Simulation summary

Task: estimate the PET-OMat-S (machine-learned potential) result for Rb₃CoF₆ (#139) (remark: without LO-TO splitting).
Answer: highest phonon wavenumber at q = 0 (without LO–TO splitting) 724 cm^-1

Task: estimate the DFT-PBEsol result for Cd₂Zn₈S₈TeSe (#6) (under uniaxial strain of +1.5% in the [100] direction, other dimensions fixed).
Answer: avg. NN distance rNN 2.367 Å, minimum first-shell coordination distance d_min of S 2.306 Å and d_max from S to its first coordination shell 2.530 Å

Q: What does SevenNet-l3i5+D3(BJ) (machine-learned potential) give for ZrNb₂Si₃O₁₂ (#1)?
A: The E_f is -2.60 eV per atom.

Q: What does DFT-PBE give for Fe₃Rh₂Co₃Ga₂ (#99)?
A: The E_f is -0.23 eV per atom.

Q: What does HSE06@PBE give for Hf5SiN8 (R-3m) (at 5 GPa)?
A: The computed band gap is 2.20 eV.

Q: What does DFT (r2SCAN) give for an atomically thin sheet of MoReS₄?
A: The D(E) averaged from about 0.2 eV below to about 0.2 eV above EF is 0.523 states/eV per atom.

Q: What does EAM (force field) give for Co₅Pt₂Cu (#156)?
A: The modulus of rigidity (Hill average) is 51.60 GPa, the Hill Young's modulus EH is 141.8 GPa, the single-crystal elastic constant C11 is 255.8 GPa, the single-crystal elastic constant C12 is 171.1 GPa, the single-crystal elastic constant C13 is 136.7 GPa and the single-crystal elastic constant C33 is 286.3 GPa.

Task: estimate the DFT-PBE result for an atomically thin sheet of PtPdSe₂S₂ (ε = +1.5% along the shortest lattice translation, zero transverse strain).
Answer: computed Eg (direct) 1.437 eV